gaseous Al(CH3CH(CH2)CH3)2Cp, 10 Pa in 100 Pa of N2 by unimolecular rate theory on ωB97M(2)//PBE0-D3(BJ) (remark: the same calculation in ωB97M-V missed its lab check on main-group rates) → log₁₀ of the overall single-step unimolecular decomposition rate (s⁻¹) at 100 °C -6.8, log₁₀ of the overall single-step unimolecular decomposition rate (s⁻¹) at 200 °C -2.5, log₁₀ of the overall single-step unimolecular decomposition rate (s⁻¹) at 300 °C 0.3, log₁₀ of the overall single-step unimolecular decomposition rate (s⁻¹) at 400 °C 2.3, decomposition temperature at a total one-step unimolecular rate of 0.01 s⁻¹ 215 °C
acac adlayer on mixed Co/Si-terminated CoSi<sub>2</sub>(110), 1.21 nm² cell, acac: acetylacetonate by rev-vdW-DF2 → surface work function at 3.3 adsorbates/nm² 3.06 eV, average Bader charge per adsorbate at a coverage of 3.3 nm⁻² -1.91 e, surface work function at 4.9 adsorbates/nm² 3.88 eV, average Bader charge per adsorbate at a coverage of 4.9 nm⁻² -0.83 e
*CH<sub>2</sub>CHCH<sub>2</sub> → *CH<sub>2</sub>CHCH + *H over Ru(0001) by RPBE//rev-vdW-DF2 → activation energy (E<sub>a</sub>) relative to the adsorbed reactant state 0.36 eV
cleavage of iodine from surface-bound SiF<sub>2</sub>I<sub>2</sub>, with SiF<sub>2</sub>I and I both staying adsorbed, on NiSi<sub>2</sub>(111) terminated by silicon by rev-vdW-DF2 (remark: not checked against measurements) → reaction energy relative to isolated adsorbed species, without coadsorbate interactions -1.09 eV